Ti3Pt2NiGe3 [I-4m2]; MACE-MPA-0 (machine-learned potential); lowest zone-centre optic mode frequency (negative when imaginary) 81.18 1/cm
NbMoN2 [P-6m2]; DFT (PBEsol); lowest zone-centre optic mode frequency (negative when imaginary) 163.9 1/cm
AsCaFe$_{2}$P [I4mm]; SevenNet-l3i5 (machine-learned potential); lowest zone-centre optic mode frequency (negative when imaginary) 142.3 1/cm
Ru-Ga compound Ru$_{3}$Ga [P6$_{3}$/mmc]; SevenNet-l3i5 (machine-learned potential); lowest zone-centre optic mode frequency (negative when imaginary) 42.11 1/cm
vanadium tungsten silicide (VWSi$_{4}$) [C2/m]; SevenNet-l3i5 (machine-learned potential); lowest zone-centre optic mode frequency (negative when imaginary) 164.6 1/cm
Pb3S2Se [Immm]; DFT (PBEsol); lowest zone-centre optic mode frequency (negative when imaginary) 31.16 1/cm
GeSeSnTe [R3m]; rev-vdW-DF2; lowest zone-centre optic mode frequency (negative when imaginary) 62.88 1/cm
yttrium scandium indium nitride (YScInN$_{3}$) [Imm2]; PET-MAD-S 1.6 (machine-learned potential); lowest zone-centre optic mode frequency (negative when imaginary) 127.9 1/cm
Ru-Pt-Ni compound Ru$_{2}$PtNi [Pmmm]; optB88-vdW; lowest zone-centre optic mode frequency (negative when imaginary) 122.9 1/cm
vanadium nickel silicide (VNiSi) [F$\bar{4}$3m]; DFT (PBEsol); lowest zone-centre optic mode frequency (negative when imaginary) 283.3 1/cm
GaIn$_{4}$P$_{3}$Sb$_{2}$ [R3m]; DFT (PBEsol); lowest zone-centre optic mode frequency (negative when imaginary) 26.01 1/cm
SnPtS4 [P2/m]; PET-OMat-S+D3(BJ) (machine-learned potential); lowest zone-centre optic mode frequency (negative when imaginary) 101.6 1/cm